ωB97M-V//r²SCAN+rVV10 run on m-HfO2(-111) carrying 2.3 terminal OH/nm², 2.3 bridging OH/nm² and 2.3 H2O/nm², reaction O-H* + ZnEt2 → O-ZnEt* + C2H6 (first ligand exchange), in-plane supercell area 1.31 nm² (remark: r2SCAN+rVV10 missed its lab check on barriers; other bonds change too) finished: activation energy from the adsorbed state = 0.70 eV, saddle-point energy relative to the separated reactants = -0.41 eV, reverse barrier height with respect to the products in their adsorbed state = 1.29 eV, Ea,overall incl. desorption (largest energy increase from any state to a later one) = 0.70 eV
r²SCAN+rVV10 run on α-cristobalite SiO2(101) with 4.9 single silanols per nm², reaction O-In(NMe2)2* + NH3 → O-In(NH2)(NMe2)* + HNMe2 (co-reactant's ligand exchange; following O-H* + In(NMe2)3 → O-In(NMe2)2* + HNMe2; the grafted In is bonded to one O and one OH of the surface), 1.63 nm² cell (remark: this method missed its lab check on barriers; a barrierless path may exist; a higher saddle may lie on the way; a lower path may exist; the saddle covers only a later part of the step; the saddle covers only part of the step; the starting surface has a lower form) finished: back-reaction barrier from the surface-bound products = 0.08 eV
DFT-HSE06 run on rutile germanium dioxide (P42/mnm, tetragonal), nearest-neighbor F_O–V_O pair, charge 0, spin 1/2, about C2v symmetry, nucleus: O with 3 Ge at 1.84 to 1.99 Å, 1.99 Å from the atom with the most spin, mean of 4 alike finished: oxygen-17 hyperfine interaction tensor eigenvalue closest to zero = -62.4 MHz, intermediate-magnitude principal value of the ¹⁷O hyperfine tensor = -62.9 MHz, ¹⁷O principal hyperfine coupling constant (largest in magnitude) = -84.8 MHz, core correction A1c to the ¹⁷O Fermi-contact hyperfine coupling = 4.88 MHz
DFT-r2SCAN run on monoclinic zirconia (P21/c, monoclinic), nearest-neighbor Cl_O–Hf_Zr pair, charge +1, on the O site with 3 Zr at 2.05 to 2.16 Å, atom: Hf with 6 O at 2.03 to 2.32 Å and 1 Cl at 2.42 Å, part of the defect finished: ground-state partial charge on hafnium from Bader analysis = 2.59 e
DFT-PBEsol run on iron cluster (n = 5) on a bare RuAl(110) substrate, most stable flat-lying geometry (remark: its magnetic state differs between methods) finished: shortest Fe-Fe bond length in the cluster = 2.29 Å, closest contact with a surface Ru atom = 2.32 Å, Bader charge transfer from the cluster to the support (positive when the cluster loses electrons) = -0.11 e, Σm_Hirshfeld over the cluster atoms (spin only) = 8.4 μB, E_adh (vs. isolated cluster at its as-adsorbed geometry, positive if bound) = 13.28 eV
DFT-r2SCAN run on F in an interstitial site at the N-terminated wurtzite-AlN(000-1)/Al3Sc(111) coincidence interface, one impurity atom per 1.16 nm², near-coincidence match of 4:13 surface cells, in-plane rotation 13.9°, misfit accommodated by straining AlN 3.2% and 3.2% (remark: not checked against measurements; an idealized interface, with no sites tried inside the AlN; the conductor would break within itself first; the fracture surfaces are metastable; includes a transfer of charge that parted faces wouldn't have) finished: energy to move a solute from an interstitial site in bulk Al3Sc to the AlN fracture surface (negative if bound) = -0.67 eV
r²SCAN+rVV10 on r²SCAN geometries run on additional titanium atom in the amorphous Si3N4 matrix, net charge +2, Fermi energy at midgap, cell average over ground-state sites (remark: not checked against measurements; a learned potential made the glass; the guest binds to a flaw of the glass in some cells; charge or spin leaves the guest in some cells) finished: solution energy with bulk titanium as the reference state = 0.07 eV, solution energy relative to a free Ti atom = -4.80 eV
r²SCAN+rVV10 run on one O2 molecule on free-standing monolayer h-BN with a ten-atom hole (two fused rings) whose 8 rim atoms each carry one H, the relaxed defect's two sides differ, and one is called the upper, at the transition state for passing through (remark: the molecule can also react with the sheet) finished: height of its centre of mass above the sheet's mid-plane = -0.17 Å, in-plane separation between the molecular center of mass (COM) and the center of the defect = 0.15 Å, acute angle between the molecular axis and the sheet normal = 19 °, charge carried by the molecule according to Bader partitioning = -0.03 e, shortest contact distance d_min from O in the molecule to H in the sheet = 2.39 Å, O-O bond length in the molecule = 1.225 Å
rev-vdW-DF2 run on reaction Ru(cymene)(tmm)* → Ru(CH2C(CH)CH2)(cymene)* + H* on Ru(0001) precovered with 3.8 NH per nm², 1.59 nm² cell, cymene: p-cymene, tmm: trimethylenemethane (remark: this method missed its lab check on clean surfaces' barriers) finished: forward activation barrier from the adsorbed reactant = 0.49 eV
DFT-HSE06 run on interstitial hydrogen near the interface between amorphous HfO2 and the underlying amorphous SiO2, within amorphous HfO2, 0.8 Å off interface 1, attached to 1 O in charge state q = +1, to 2 Hf in charge state q = -1 (remark: one site in one model) finished: net spin moment of the cell at charge +1 = 0.00 μB, nearest-neighbour distance of the H atom (H–O), q = +1 = 0.963 Å, intrinsic atomic orbital charge, H atom, q = +1 = 0.41 e
r²SCAN+rVV10//rev-vdW-DF2 run on RhCl(CO)2 adsorbed on Si-terminated MnP-type RhSi(011) (axes b < a < c) precovered with 7.6 CH3 per nm², 1.58 nm² cell (remark: the same calculation in rev-vdW-DF2 missed its lab check on clean surfaces; the surface itself rearranges; the layer rearranges into a higher form than its reference, and a lower one may exist; the search may have missed a lower arrangement of the layer) finished: E_ads (negative if bound) = -2.15 eV
DFT-r2SCAN run on Bi diffusion along the Σ11 (113)[1-10] symmetric tilt grain boundary in fcc Rh (remark: this method missed its lab check) finished: relative energy of substitutional Bi, referenced to the most stable Bi state there = 0.00 eV, E(Bi_Rh + V_Rh pair) − E(most stable Bi state there) = 0.58 eV
r²SCAN on r²SCAN+rVV10 geometries run on amorphous GeSe, reaction Ge-Ge + H2 → Ge-H + H-Ge of one molecule with one Ge-Ge bond, at one 2.65 Å bond picked for a low transition state, with the attacked Ge bonded to 2 Se and 2 Ge, and the leaving Ge to 2 Se and 2 Ge at angles of 92°, 114° and 116° to the bond (remark: not checked against measurements; a learned potential made the glass) finished: pre-reaction complex (PRC) formation energy from the free gas molecule and the empty glass host = 0.31 eV
r²SCAN molecular dynamics run on rearranged amorphous Si3N4 with F and NH, one impact of a neutral 25 eV Ne atom, normal incidence, aim point 0.1 Å from the highest-lying Si, line–atom distances 0.69 Å (F, 0.6 Å above top) and 0.10 Å (Si, 0.8 Å below top), 0 K slab (remark: not checked against measurements; one trajectory, not a mean; a learned potential made the glass) finished: number of slab bonds broken and not re-formed between the remaining atoms after relaxation = 2, post-relaxation number of new bonds between the remaining slab atoms = 1
DFT-r2SCAN run on In-Zn-O in the amorphous phase (In:Zn at. ratio 5:1), O atom (bonded to 4 In; 2.47 Å from the defect) at interstitial H (charge -1; as H on metal; nearest metals In at 1.8 Å, In at 1.9 Å, In at 2.1 Å, Zn at 3.1 Å and In at 3.4 Å) (remark: such values missed their lab check; a learned potential made the glass; the structure isn't a minimum in HSE06; usually not the lowest form at this charge) finished: NQCC C_Q for ¹⁷O = -2.23 MHz, quadrupolar asymmetry = 0.45
HSE06 on r²SCAN+rVV10 geometries run on wurtzite AlN with Zn on 16.7% of the cation sites and Zr on 16.7% of the cation sites, (0001) film at -1% biaxial strain, one quasi-random Al32Zn8Zr8N48 cell, lowest unconstrained path found for polarization reversal in 48 formula units finished: computed energy gap (at the transition state) = 2.95 eV